Simulation summary

Q: What does scalar-relativistic CCSD(T) give for an isolated neutral Ar–Re atom pair (lowest electronic state found, head-on collision, by centre-of-mass energy) (remark: not checked against measurements)?
A: The classical turning point at 300 eV is 0.840 Å and the classical turning point at 1000 eV is 0.602 Å.